{"compound": "AuCsH3", "space_group": "I4/mmm, No. 139", "system": "Ba_Cs, substituted fraction x = 1/6", "method": "DFT-HSE06", "remark": "doubtful: it includes the strain energy of another functional's geometry", "substitution energy [eV]": -0.01}
{"compound": "NiBa2P", "space_group": "R3m, No. 160", "system": "La_Ba (site 2 of 2), substituted fraction x = 1/14", "method": "PET-MAD-S 1.6 (machine-learned potential)", "substitution energy [eV]": -0.22}
{"compound": "Al2CaB2O7", "space_group": "R32, No. 155", "system": "Ga_Al, substituted fraction x = 1/8", "method": "r2SCAN+rVV10", "remark": "doubtful: it includes the strain energy of another functional's geometry", "substitution energy [eV]": 3.18}
{"compound": "CuAl2-type NiTa2", "system": "In_Ta, substituted fraction x = 1/16", "method": "DFT-PBEsol", "substitution energy [eV]": 0.73}
{"compound": "ZnHgSTe", "space_group": "P2, No. 3", "system": "Bi_Te (next to 1 Hg and 3 Zn), substituted fraction x = 1/6", "method": "MACE-MPA-0+D3(BJ) (machine-learned potential)", "substitution energy [eV]": 1.03}
{"compound": "stannite SnCdCu2Te4", "system": "P_Te, substituted fraction x = 1/16", "method": "WC", "remark": "doubtful: it includes the strain energy of another functional's geometry", "substitution energy [eV]": 0.42}
{"compound": "Al3Pt2", "space_group": "P-3m1, No. 164", "system": "As_Pt, substituted fraction x = 1/18", "method": "optB86b-vdW", "remark": "doubtful: it includes the strain energy of another functional's geometry", "substitution energy [eV]": 3.27}
{"compound": "Ba5Au2O8", "space_group": "I4/mmm", "system": "Zn substituting for Au, 1 in 4", "method": "DFT-PBEsol", "substitution energy [eV]": -0.45}
{"compound": "Y4SiGeTe2", "space_group": "P2/m, No. 10", "system": "Bi_Te (site 1 of 2), substituted fraction x = 1/8", "method": "DFT (LDA)", "remark": "doubtful: it includes the strain energy of another functional's geometry", "substitution energy [eV]": 1.56}
{"compound": "Mn5Si3", "space_group": "P63/mcm", "system": "Fe substituting for Mn (15-fold site), 1 in 20", "method": "PET-OMat-S (machine-learned potential)", "substitution energy [eV]": 0.13}
{"compound": "AlGa2InP4", "space_group": "P3m1, No. 156", "system": "Sn_In, substituted fraction x = 1/4", "method": "PET-OMat-S (machine-learned potential)", "substitution energy [eV]": 0.52}
{"compound": "dihafnium sulfide (Hf2S)", "space_group": "P6_3/mmc, No. 194", "system": "Mn_Hf, substituted fraction x = 1/16", "method": "optPBE-vdW", "remark": "doubtful: it includes the strain energy of another functional's geometry", "substitution energy [eV]": 2.61}
{"compound": "bismuth oxytelluride (Bi2O2Te)", "space_group": "I4/mmm, No. 139", "system": "In_Bi, substituted fraction x = 1/10", "method": "DFT-PBEsol", "substitution energy [eV]": 0.06}
{"compound": "Sr3SiO5", "space_group": "P4/ncc", "system": "Ge substituting for O (4-fold site), 1 in 20", "method": "DFT-PBEsol", "substitution energy [eV]": 8.02}
{"compound": "Sn2Ni4CaSr", "space_group": "P-6m2, No. 187", "system": "Ga_Sn, substituted fraction x = 1/8", "method": "DFT-r2SCAN", "substitution energy [eV]": 0.02}
{"compound": "InBiO4", "space_group": "P2/c", "system": "N substituting for O (next to 2 Bi and 1 In), 1 in 16", "method": "DFT-r2SCAN", "substitution energy [eV]": 4.31}
{"compound": "B2 AlIr", "system": "Mg_Al, substituted fraction x = 1/16", "method": "DFT-PBEsol", "substitution energy [eV]": 0.35}
{"compound": "TiPt12Sn3", "space_group": "P4/mmm", "system": "Ga substituting for Sn (site 1 of 2), 1 in 6", "method": "r2SCAN+SOC", "remark": "doubtful: it includes the strain energy of another functional's geometry", "substitution energy [eV]": -0.45}
{"compound": "SnAl4Au3Y2", "space_group": "C222, No. 21", "system": "Hg_Al (site 1 of 3), substituted fraction x = 1/12", "method": "DFT-HSE06", "remark": "doubtful: it includes the strain energy of another functional's geometry", "substitution energy [eV]": 1.35}
{"compound": "pyrite-type plumbic oxide", "system": "In_Pb, substituted fraction x = 1/8", "method": "r2SCAN+rVV10", "substitution energy [eV]": -0.30}
{"compound": "ordered ZnS0.75Te0.25", "space_group": "R3m, No. 160", "system": "Bi_Te (site 2 of 2), substituted fraction x = 1/6", "method": "DFT-PBEsol", "substitution energy [eV]": 1.59}
{"compound": "Hf2Nb2CN3", "space_group": "P4/mmm", "system": "Ti substituting for Hf (next to 6 N), 1 in 8", "method": "DFT-PBEsol", "substitution energy [eV]": 0.10}
{"compound": "platinum(IV) selenide (PtSe2)", "system": "Ga_Pt in a sheet, substituted fraction x = 1/12", "method": "DFT-PBEsol", "substitution energy [eV]": 0.50}
{"compound": "willemite (zinc orthosilicate)", "system": "Ga_Zn (site 2 of 2), substituted fraction x = 1/12", "method": "DFT (LDA)", "remark": "doubtful: it includes the strain energy of another functional's geometry", "substitution energy [eV]": 0.85}